DFT results

Np2O5 (neptunium pentoxide) (No. 13) by r2SCAN+U → μ0M 0.41 T